Computed values

Compound; Space group; System; Functional; Remark; Result
rhombohedral ZnInGaO4; R3m, #160; germanium at the indium position (GeIn), ordered approximant, net defect charge +1 e, 1×10²⁶ defects/m³, e-ph scattering omitted; r²SCAN + T-matrix and Boltzmann transport; "this method missed its lab check on dopants that give free carriers; the defect's scattering is probably a little low; the real, disordered material conducts heat much less well"; "300 K lattice thermal conductivity k_⊥c 25.0 W/(m K); c-axis lattice thermal conductivity κ_L at 300 K 18.7 W/(m K)"
gas-phase ion-pair formation e⁻ + Ru(dmbd)(CO)2 → Ru(CO)2⁻ + dmbd⁺ + e⁻; -; dmbd: 2,3-dimethylbutadiene; r²SCAN-D4//ωB97X-D3(BJ); not checked against measurements; thermochemical threshold at 0 K 9.51 eV
trigonal Pd2Al3; P-3m1, #164; palladium-site vacancy (VPd); PBEsol; the same calculation in r2SCAN missed its lab check on diffusion in compounds; "migration barrier in the basal plane 2.00 eV; Q⊥c (formation plus migration), stoichiometric crystal at 300 °C 2.98 eV"
oxygen vacancy in amorphous mixed In–Zn oxide, metal ratio In:Zn = 1:3; -; 153-atom cell, configuration 1; DD-PBE0; "a learned potential made the glass; not checked against measurements"; minimax barrier for long-range diffusion starting at the lowest-energy site, charge state +2 1.00 eV
gaseous [Ge(OH)2]2; -; -; PBE0-D3(BJ); -; "molecular dipole 2.38 D; HOMO level -6.89 eV; calculated HOMO–LUMO gap 5.77 eV; zero-point vibrational energy (ZPVE) 148.6 kJ/mol; standard absolute molar entropy, 298 K 393 J/(mol K); harmonic vibrational frequency of the most intense IR band 410 cm⁻¹"
(111) MgO/BeO superlattice in the rock-salt structure; -; (m, n) = (5, 1) cation planes, stress σ = 0, SG C2/m, pc axes a ≤ b ≤ c; PBEsol; the same calculation in r2SCAN+rVV10 missed its lab check; "a-axis soft-mode frequency 390 cm⁻¹; soft-mode frequency along the b axis 390 cm⁻¹; soft-mode wavenumber along c 248 cm⁻¹; soft-mode dielectric strength normalised to the sum over all polar phonons (E ∥ a) 0.18; soft-mode fraction of the ionic dielectric constant along b 0.21; fraction of the c-axis ionic permittivity due to the soft mode 0.17"
Ca-doped m-HfO2 (P21/c), 3.12 cat% Ca, with 1.56% compensating O vacancies; -; epitaxially strained to the (001) plane of the polar phase at 0% biaxial strain, in its own lowest-energy orientation, single Hf31CaO63 SQS; r²SCAN+rVV10; -; "theoretical density 9.994 g/cm³; effective polar phonon frequency 345 cm⁻¹"
p(2×2) asymmetric-dimer reconstruction of clean Ge(100); -; "F atom (in F2N; bonded to N; one of 2 alike) of reacted NF3 (split into F2N (on Ge) and F (on Ge)), adsorption density 0.78 nm⁻²"; HSE06 ΔSCF on r²SCAN+rVV10 geometries; "other products may be lower; less sure, as electrons probably drifted into a level that the hole pulls down"; binding energy E_b of the fluorine 1s level with respect to the vacuum level of the surface without adsorbates (calibrated to one measured line) 690.28 eV
amorphous Si3N4, surface groups: 4.3 NH2/nm² + 4.3 NH/nm²; -; reaction N-H* + AlCl3 → N-AlCl2* + HCl, cell footprint 1.16 nm², gas pressure set to 10 Pa; transition-state theory on rev-vdW-DF2//r²SCAN+rVV10; "this method missed its lab check on sticking probabilities; its edge-sharing tetrahedra may be unusually reactive; one patch of a glass that a learned potential made; the slab has a lower form"; "activation energy for reaction out of the adsorbed state from the Arrhenius equation at 250 °C 1.01 eV; log10 of the first-order rate constant for reaction of the adsorbed species, in s⁻¹, at 250 °C 2.6; base-10 logarithm of the reactive sticking coefficient, 250 °C 0.0"
gaseous Mo(CO)(PF3); -; name: carbonyl(trifluorophosphine)molybdenum; PBE0-D3(BJ)//ωB97X-D3(BJ); "the singlet is spin-contaminated, so the true gap may differ much; a ground state's spin is unsure"; triplet-to-singlet electronic energy change 0.13 eV
gaseous XeF2; -; name: xenon difluoride; ωB97M-V//ωB97X-D3(BJ); -; "Xe 5p character of the vertically ionized orbital 53 %; F 2p character of the vertically ionized orbital 47 %; rms radius of the hole orbital for vertical ionization 1.7 Å"
L12 Al3Sc(111) / 6 atomic planes of rock-salt TiN(001) / L12 Al3Sc(111) junction; -; in bottom-up order, commensurate supercell of 3:10:3 surface cells, at most 2.3% strain, no twist between close-packed rows, electrodes mutually aligned; r²SCAN + Landauer transport; "this method missed its lab check on sharp joins of pure metals; an idealized interface"; "ASR (area-specific resistance) 4.57 fΩ m²; mean electron reflection probability 71.2 %; Landauer conductance per unit area 0.1559 ×10¹⁵ S/m²"
gas-phase reaction HfCpCl3 + SiH(OSiH3)3 → Hf(Si(OSiH3)3)Cl3 + CpH; -; "second reactant: a molecular model of a hydride; surface modeled: silica"; ωB97M-V//ωB97X-D3(BJ); "not checked against measurements; the new group bends back onto the metal, which a surface may not allow"; "heat of reaction ΔH at 298 K 241.7 kJ/mol; reaction free energy ΔG at 100 °C and 1 bar 240.9 kJ/mol; reaction free energy ΔG at 200 °C and 1 bar 241.5 kJ/mol; reaction free energy ΔG at 300 °C and 1 bar 242.2 kJ/mol; reaction free energy ΔG at 400 °C and 1 bar 243.1 kJ/mol"
substitutional N on the O site in amorphous In-Zn-O (In:Zn = 1:1); -; parent site O, CN = 3: Zn (1.95 Å), In (2.05 Å), In (2.11 Å); HISS; "a learned potential made the glass; not checked against measurements, and a related check on crystals missed; one site in one model"; "(+1/−1) charge transition level below the CBM 0.54 eV; (+1/−1) charge transition level above the VBM 2.43 eV"
gas-phase reaction Ag(hfac)(NMe3) → Ag(hfac) + NMe3; -; hfac: hexafluoroacetylacetonato; a collision-limit estimate on CCSD(T)//PBE0-D3(BJ); not checked against measurements; "maximum possible log10 k∞ at 200 °C, k∞ in s⁻¹ 4.5; maximum possible log10 k∞ at 300 °C, k∞ in s⁻¹ 6.9; maximum possible log10 k∞ at 400 °C, k∞ in s⁻¹ 8.6"
clean AlN(10-10); -; "surface Al atom (bonded to 4 N, and to In of the adsorbate; 1.0 Å below the adsorbate-free surface's top heavy atom) beside intact adsorbed InMe3, adsorption density 1.08 nm⁻²"; r²SCAN on r²SCAN+rVV10 geometries; "partly dissociated, with a bond stretched by over 18%; at best metastable, as a reacted form is lower"; "Bader atomic charge q(Al) in the electronic ground state 2.39 e; q_Bader(Al) with the core hole (hole charge included) 2.67 e"
interstitially incorporated Co in amorphous Al2O3; -; charge state q = +2, arithmetic mean over cells; r2SCAN; "not checked against measurements; a learned potential made the glass"; diffusion barrier for 10 Å of travel starting at the global-minimum site 2.75 eV
zinc-blende SiGe; F-43m; interstitial H next to interstitial O, an ordered alloy, charge +1, C1 symmetry, local vibrational mode: the 2nd highest of 5 found about its light atoms, a bend or wag of H across its bond to O; HSE06 at r²SCAN's lattice; further local modes may be missing; harmonic vibrational frequency (64-site supercell, single k-point) 1135 cm⁻¹
the aqueous conversion of [CeCl2(OH)(H2O)5] (dodecahedral, doublet) to [CeCl2(OH)(H2O)4] (pentagonal bipyramidal, doublet); -; balanced by liquid water; r²SCAN-D4/SMD//B3LYP-D4 with no outer waters; "not checked against measurements; Ce's f orbital was held fixed, which can move it by several kJ/mol"; standard Gibbs free energy change at 25 °C 4.7 kJ/mol
reaction Ru(PhEt)(chd)* → Ru(PhEt)* + chd* on Ru(0001) precovered with 1.3 PhEt per nm²; -; 1.59 nm² cell, PhEt: ethylbenzene, chd: 1,3-cyclohexadiene; optB88-vdW//rev-vdW-DF2; "the same calculation in rev-vdW-DF2 missed its lab check on clean surfaces' barriers; the path may rise further; any barrier to entering the layer is left out; only an estimate, as no saddle converged"; transition-state energy relative to the gas-phase reactant -0.47 eV
amorphous indium gallium zinc oxide with an atomic ratio of In:Ga:Zn = 2:1:1; -; "O atom (bonded to 2 In and 1 Zn; to 3 In and 1 Zn without the defect; 3.84 Å from the defect) at interstitial H (charge -1; as a hydroxyl; nearest metals Zn at 2.4 Å, Ga at 2.9 Å, In at 2.9 Å, In at 2.9 Å and In at 3.0 Å)"; r2SCAN; "not checked against measurements; a learned potential made the glass; it may ionize in a larger cell; metals trap two of the electrons, and in HSE06 such forms are almost never as stable as charge +1; without the cell's charged background, about 0.2 eV higher per unit of positive charge; with the core hole its sign may differ"; "initial-state oxygen 1s core-electron binding energy minus its mean value in the film without defects -0.70 eV; change in the atom's initial-state O 1s binding energy on introducing the defect -0.53 eV"
first-order saddle point on the gas-phase potential energy surface for C6H5NH2 + SiCl(OSiH3)3 → HCl + Si(OSiH3)3(NHC6H5); -; "singlet path, step 1 of 2; second reactant: a molecular model of a chloride; surface modeled: silica"; ωB97X-D3(BJ); -; "d(H–N) for the bond broken by the reaction 1.02 Å; H-N Mayer bond order (bond broken by the reaction) 0.92; d(Si–Cl) for the bond broken by the reaction 2.28 Å; Si-Cl Mayer bond order (bond broken by the reaction) 0.76; distance between the H and Cl atoms that become bonded in the reaction 2.43 Å; H-Cl Mayer bond order (bond formed by the reaction) 0.03"
gas-phase dissociative ionization e⁻ + Zn(NMe2) → Zn⁺ + NMe2 + 2 e⁻; -; -; ωB97M-V//ωB97X-D3(BJ); not checked against measurements; thermochemical threshold at 0 K 9.76 eV
gallium- and scandium-doped Pca2_1 ZrO2 with the two dopants on 6.25% and 6.25% of the cation sites respectively and 3.12% of the O sites vacant for charge compensation; -; cell and ions relaxed to zero stress, single Zr28Ga2Sc2O62 SQS cell, single-domain state, 1 along the long axis, 3 along P measured from the fluorite phase; r2SCAN; "not checked against measurements; the polar phase is strongly distorted"; "piezoelectric coefficient e31 0.72 C m⁻²; piezoelectric coefficient e32 -2.02 C m⁻²; piezoelectric coefficient e15 -0.13 C m⁻²; piezoelectric coefficient e24 1.22 C m⁻²"